crystal	symmetry	case	functional	remark	density of states within about 0.2 eV of the Fermi level [states/eV per atom]
Y2AlSi2	Immm	(100) surface, 4.1 Å film	r²SCAN	doubtful	0.394